Simulation summary

1. ThSn$_{2}$ intermetallic in Cmcm: r²SCAN Sn 5p electron count per atom (filled states) 2.6, centre of gravity of the occupied Sn 5p states with respect to the Fermi energy -2.40 eV
2. plutonium ruthenium carbide (PuRu$_{3}$C) in Pm-3m: r²SCAN Pu 6d electron count per atom (filled states) 2.6, centre of gravity of the occupied Pu 6d states with respect to the Fermi energy -3.10 eV, Pu 5f electron count per atom (filled states) 5.1, centre of gravity of the occupied Pu 5f states with respect to the Fermi energy -1.51 eV, Ru 4d electron count per atom (filled states) 7.0, centre of gravity of the occupied Ru 4d states with respect to the Fermi energy -2.73 eV
3. hafnium manganese antimonide (Hf$_{4}$MnSb$_{2}$) in I4/mcm: r²SCAN Sb 5p electron count per atom (filled states) 3.7, centre of gravity of the occupied Sb 5p states with respect to the Fermi energy -3.05 eV
4. tantalum ruthenium silicide (TaRu$_{3}$Si$_{2}$) in P4/mmm: r²SCAN Ta 5d electron count per atom (filled states) 3.8, centre of gravity of the occupied Ta 5d states with respect to the Fermi energy -2.70 eV, Ru 4d electron count per atom (filled states) 7.5, centre of gravity of the occupied Ru 4d states with respect to the Fermi energy -3.03 eV, Si 3p electron count per atom (filled states) 2.6, centre of gravity of the occupied Si 3p states with respect to the Fermi energy -5.02 eV
5. lanthanum molybdenum oxide (La$_{2}$MoO$_{6}$) in I4$_{1}$/acd: r²SCAN O 2p electron count per atom (filled states) 4.7, band center ε_2p − E$_{VBM}$ of occupied O states -2.14 eV
6. silver scandium tin sulfide (AgScSnS$_{3}$) in Pnma: r²SCAN S 3p electron count per atom (filled states) 4.8, band center ε_3p − E$_{VBM}$ of occupied S states -2.95 eV
7. cesium strontium tin chloride (Cs$_{2}$SrSnCl$_{6}$) in Fm-3m: r²SCAN+rVV10 Cs 5p electron count per atom (filled states) 6.0, band center ε_5p − E$_{VBM}$ of occupied Cs states -7.86 eV, Sn 5s electron count per atom (filled states) 1.9, band center ε_5s − E$_{VBM}$ of occupied Sn states -4.29 eV, Sn 5p electron count per atom (filled states) 1.3, Cl 3p electron count per atom (filled states) 5.7
8. C$_{3}$H$_{12}$N$_{12}$O$_{2}$ in P-1: r²SCAN+rVV10 N 2p electron count per atom (filled states) 3.3, band center ε_2p − E$_{VBM}$ of occupied N states -4.66 eV
9. Al$_{2}$CuIr$_{2}$FeZr$_{2}$ in P-4m2: r²SCAN Cu 3d electron count per atom (filled states) 9.7, centre of gravity of the occupied Cu 3d states with respect to the Fermi energy -3.47 eV, Al 3p electron count per atom (filled states) 2.5, centre of gravity of the occupied Al 3p states with respect to the Fermi energy -3.50 eV
10. barium platinum sulfide (Ba$_{6}$Pt$_{2}$S) in R-3: r²SCAN Ba 5p electron count per atom (filled states) 6.0, centre of gravity of the occupied Ba 5p states with respect to the Fermi energy -14.36 eV, Pt 5d electron count per atom (filled states) 9.5, centre of gravity of the occupied Pt 5d states with respect to the Fermi energy -2.96 eV, S 3p electron count per atom (filled states) 5.5, centre of gravity of the occupied S 3p states with respect to the Fermi energy -3.51 eV
11. Sn$_{2}$Ti$_{4}$BN in P-3m1: r²SCAN Ti 3d electron count per atom (filled states) 2.8, centre of gravity of the occupied Ti 3d states with respect to the Fermi energy -2.17 eV, Sn 5s electron count per atom (filled states) 1.5, centre of gravity of the occupied Sn 5s states with respect to the Fermi energy -7.64 eV, Sn 5p electron count per atom (filled states) 2.9, centre of gravity of the occupied Sn 5p states with respect to the Fermi energy -3.38 eV
12. ZnSb$_{2}$F$_{12}$ in P-1: r²SCAN+rVV10 F 2p electron count per atom (filled states) 5.6, band center ε_2p − E$_{VBM}$ of occupied F states -1.66 eV
13. La$_{3}$Ru$_{2}$Al$_{3}$ intermetallic in C2/m: r²SCAN La 5d electron count per atom (filled states) 2.2, centre of gravity of the occupied La 5d states with respect to the Fermi energy -2.10 eV, La 4f electron count per atom (filled states) 0.2, centre of gravity of the occupied La 4f states with respect to the Fermi energy -1.38 eV, Ru 4d electron count per atom (filled states) 7.4, centre of gravity of the occupied Ru 4d states with respect to the Fermi energy -2.15 eV
14. C18H15NO2 in P-1: r²SCAN+rVV10 C 2p electron count per atom (filled states) 2.8, band center ε_2p − E$_{VBM}$ of occupied C states -4.49 eV, H 1s electron count per atom (filled states) 0.7, band center ε_1s − E$_{VBM}$ of occupied H states -5.09 eV, O 2p electron count per atom (filled states) 4.6, band center ε_2p − E$_{VBM}$ of occupied O states -3.03 eV
15. lanthanum iridium aluminum boride (LaIr$_{2}$AlB) in Cmcm: r²SCAN La 5d electron count per atom (filled states) 2.1, centre of gravity of the occupied La 5d states with respect to the Fermi energy -2.84 eV, La 4f electron count per atom (filled states) 0.2, centre of gravity of the occupied La 4f states with respect to the Fermi energy -2.12 eV, Ir 5d electron count per atom (filled states) 8.0, centre of gravity of the occupied Ir 5d states with respect to the Fermi energy -3.06 eV
16. La2Al in Pnma: r²SCAN La 5d electron count per atom (filled states) 2.3, centre of gravity of the occupied La 5d states with respect to the Fermi energy -1.44 eV, La 4f electron count per atom (filled states) 0.1, centre of gravity of the occupied La 4f states with respect to the Fermi energy -0.88 eV, Al 3p electron count per atom (filled states) 2.1, centre of gravity of the occupied Al 3p states with respect to the Fermi energy -1.35 eV